Computed values

Si(100)-(2×1), with one Cl on each dimer atom, reaction Mo(CO)6 → Mo(CO)5* + CO, 1.18 nm² cell / r2SCAN+rVV10 / length of the new Mo-Cl bond in the product: 2.67 Å